| crystal | symmetry | theory | result |
|---|---|---|---|
| La2NiGe2 | C2/m | DFT (r2SCAN) | bulk resistivity times mean free path along the axis where the product is largest 110 ×10⁻¹⁶ Ω m² |
| FePd3 | Pmmn | DFT (r2SCAN) | bulk resistivity times mean free path along the axis where the product is largest 17.8 ×10⁻¹⁶ Ω m²; transport spin polarisation 67 % |
| Er3Cu4Sn4 | C2/m | DFT (r2SCAN) | bulk resistivity times mean free path along the axis where the product is largest 48.4 ×10⁻¹⁶ Ω m² |
| Hf2ZrPd2 | P4/mbm | DFT (r2SCAN) | bulk resistivity times mean free path along the axis where the product is largest 25.8 ×10⁻¹⁶ Ω m² |
| MgPdGa6 | C2/m | DFT (r2SCAN) | bulk resistivity times mean free path along the axis where the product is largest 13.5 ×10⁻¹⁶ Ω m² |
| Pr2MgGe2 | P4/mbm | DFT (r2SCAN) | bulk resistivity times mean free path along the axis where the product is largest 41.0 ×10⁻¹⁶ Ω m² |
| Ni2CoGe | P4/mmm | DFT (r2SCAN) | bulk resistivity times mean free path along the axis where the product is largest 29.8 ×10⁻¹⁶ Ω m² |
| NiAu14Sn | Amm2 | DFT (r2SCAN) | bulk resistivity times mean free path along the axis where the product is largest 14.4 ×10⁻¹⁶ Ω m² |
| PdGe2 | Cmce | DFT (r2SCAN) | bulk resistivity times mean free path along the axis where the product is largest 34.6 ×10⁻¹⁶ Ω m² |
| La2Pd2SbAs | P-6m2 | DFT (r2SCAN) | bulk resistivity times mean free path along the axis where the product is largest 411 ×10⁻¹⁶ Ω m² |
| Mg3Rh3CuGa2 | P-62m | DFT (r2SCAN) | bulk resistivity times mean free path along the axis where the product is largest 15.7 ×10⁻¹⁶ Ω m² |
| Ca2Pd4ZnGe3 | P-4m2 | DFT (r2SCAN) | bulk resistivity times mean free path along the axis where the product is largest 19.8 ×10⁻¹⁶ Ω m² |
| Ni2Fe3Sn(PO4)6 | R3 | r²SCAN+U | bulk resistivity times mean free path along the axis where the product is largest 152 ×10⁻¹⁶ Ω m²; transport spin polarisation -4 % |
| V10Si6C | P-31m | DFT (r2SCAN) | bulk resistivity times mean free path along the axis where the product is largest 14.8 ×10⁻¹⁶ Ω m²; transport spin polarisation -6 % |
| Ni9Al2Sb | P4/mmm | DFT (r2SCAN) | bulk resistivity times mean free path along the axis where the product is largest 85.5 ×10⁻¹⁶ Ω m² |
| Ca2Au8Sn | C2/m | DFT (r2SCAN) | bulk resistivity times mean free path along the axis where the product is largest 22.0 ×10⁻¹⁶ Ω m² |
| Sr2Al2Br | R-3m | r²SCAN+rVV10 | bulk resistivity times mean free path along the axis where the product is largest 89.5 ×10⁻¹⁶ Ω m² |
| La3Zn2Si2 | Immm | DFT (r2SCAN) | bulk resistivity times mean free path along the axis where the product is largest 195 ×10⁻¹⁶ Ω m² |
| ThMgZn4 | P6/mmm | DFT (r2SCAN) | bulk resistivity times mean free path along the axis where the product is largest 17.6 ×10⁻¹⁶ Ω m² |
| Sr2PtSn3 | Cm | DFT (r2SCAN) | bulk resistivity times mean free path along the axis where the product is largest 63.6 ×10⁻¹⁶ Ω m² |
| Y4Mg3Ni2 | P2/m | DFT (r2SCAN) | bulk resistivity times mean free path along the axis where the product is largest 42.3 ×10⁻¹⁶ Ω m² |
| Pd15AgSn4 | P4/mmm | DFT (r2SCAN) | bulk resistivity times mean free path along the axis where the product is largest 34.3 ×10⁻¹⁶ Ω m² |
| Ta5Ru6In | P2/m | DFT (r2SCAN) | bulk resistivity times mean free path along the axis where the product is largest 24.2 ×10⁻¹⁶ Ω m² |
| ScMgSb | P4/nmm | DFT (r2SCAN) | bulk resistivity times mean free path along the axis where the product is largest 43.5 ×10⁻¹⁶ Ω m²; transport spin polarisation 4 % |
| Ti3PtC2 | P63/mmc | DFT (r2SCAN) | bulk resistivity times mean free path along the axis where the product is largest 15.7 ×10⁻¹⁶ Ω m² |
| Sr3Pt8Ag | R3m | DFT (r2SCAN) | bulk resistivity times mean free path along the axis where the product is largest 15.1 ×10⁻¹⁶ Ω m² |
| Ti3CSbN | P-3m1 | DFT (r2SCAN) | bulk resistivity times mean free path along the axis where the product is largest 19.7 ×10⁻¹⁶ Ω m² |
| CaCo2Ge2 | P4/nmm | DFT (r2SCAN) | bulk resistivity times mean free path along the axis where the product is largest 38.7 ×10⁻¹⁶ Ω m² |
| Au2Zn4Ga | C2/m | DFT (r2SCAN) | bulk resistivity times mean free path along the axis where the product is largest 14.9 ×10⁻¹⁶ Ω m² |
| TiFe4Ni15 | P4/mmm | DFT (r2SCAN) | bulk resistivity times mean free path along the axis where the product is largest 26.0 ×10⁻¹⁶ Ω m²; transport spin polarisation 52 % |
| Cu5ZnGa2 | I4/mmm | DFT (r2SCAN) | bulk resistivity times mean free path along the axis where the product is largest 10.7 ×10⁻¹⁶ Ω m² |
| SmZnTl | P63/mmc | DFT (r2SCAN) | bulk resistivity times mean free path along the axis where the product is largest 46.7 ×10⁻¹⁶ Ω m² |